{"formula": "F4 Ga1 V1", "sg": "C2/c", "xc": "r2SCAN+U", "magnetization M [μB/atom]": 0.33}
{"formula": "Br14 Mn3 Rb6", "sg": "P3", "xc": "r2SCAN+U+rVV10", "magnetization M [μB/atom]": 0.57}
{"formula": "KAgMoBr6", "sg": "C2/c", "xc": "r2SCAN+U+rVV10", "magnetization M [μB/atom]": 0.00}
{"formula": "F7 Pu1 Tl3", "sg": "Cm", "xc": "r2SCAN+U", "magnetization M [μB/atom]": 0.36}
{"formula": "AgMnIn2Se4", "sg": "Fmm2", "xc": "r2SCAN+rVV10", "magnetization M [μB/atom]": 0.60}
{"formula": "Cr3 Hf2 V1", "sg": "R-3m", "xc": "r²SCAN", "magnetization M [μB/atom]": 0.00}
{"formula": "Cu2 Sc3 Ti1", "sg": "P4mm", "xc": "r²SCAN", "magnetization M [μB/atom]": 0.35}
{"formula": "K2 O6 Pd1 Pu1", "sg": "I4/mmm", "xc": "r²SCAN", "magnetization M [μB/atom]": 0.10}
{"formula": "PbCo3(CO3)4", "sg": "R32", "xc": "r2SCAN+U", "magnetization M [μB/atom]": 0.15}
{"formula": "Ag3 F4", "sg": "I-42d", "xc": "r²SCAN", "magnetization M [μB/atom]": 0.14}
{"formula": "B2 Eu1 H14 N2", "sg": "Pbcn", "xc": "r2SCAN+rVV10", "magnetization M [μB/atom]": 0.37}
{"formula": "S8 Tl4 U1 Y3", "sg": "R-3m", "xc": "r2SCAN+rVV10", "magnetization M [μB/atom]": 0.00}
{"formula": "As1 Co1 H1 Sc1", "sg": "P4/nmm", "xc": "r²SCAN", "magnetization M [μB/atom]": 0.17}
{"formula": "As4 Cu3 K2 O12", "sg": "C2/m", "xc": "r²SCAN", "magnetization M [μB/atom]": 0.00}
{"formula": "S3 Sc1 Ti1", "sg": "C2/m", "xc": "r²SCAN", "magnetization M [μB/atom]": 0.00}
{"formula": "Ga5 Pd1 Ru4", "sg": "P4/mmm", "xc": "r²SCAN", "magnetization M [μB/atom]": 0.04}